Calculated properties

LaRh₂Ge₂ (I4/mmm, No. 139)
functional: DFT (LDA)
formation energy per atom: -0.93 eV atom⁻¹